Boltzmann transport at a constant relaxation time (r2SCAN's bands fitted to HSE06's, with spin-orbit coupling) gives cuprite red copper oxide a conductivity effective mass m*c at 600 K for a hole concentration of 10²¹ cm⁻³ of 2.43 m₀, a p-type Seebeck coefficient S (CRTA, p = 10²¹ cm⁻³, T = 600 K) of 178 μV K⁻¹, a best-to-worst-axis S²σ ratio at 600 K, at the electron concentration that maximises the best-axis S²σ of 1.0, a thermoelectric power factor (PF) anisotropy ratio, best/worst axis, with hole doping optimised for the best axis (T = 600 K) of 1.0, a Nv*K* at 600 K for an electron density of 10²¹ cm⁻³ of 1.2 and a Nv*K* (p = 10²¹ cm⁻³, T = 600 K) of 2.1.
Boltzmann transport at a constant relaxation time (r2SCAN's bands fitted to HSE06's, with spin-orbit coupling) gives sperrylite (platinum diarsenide) a conductivity effective mass m*c at 600 K for a hole concentration of 10²¹ cm⁻³ of 0.30 m₀, a p-type Seebeck coefficient S (CRTA, p = 10²¹ cm⁻³, T = 600 K) of 89 μV K⁻¹, a best-to-worst-axis S²σ ratio at 600 K, at the electron concentration that maximises the best-axis S²σ of 1.0, a thermoelectric power factor (PF) anisotropy ratio, best/worst axis, with hole doping optimised for the best axis (T = 600 K) of 1.0, a Nv*K* at 600 K for an electron density of 10²¹ cm⁻³ of 5.1 and a Nv*K* (p = 10²¹ cm⁻³, T = 600 K) of 11.7.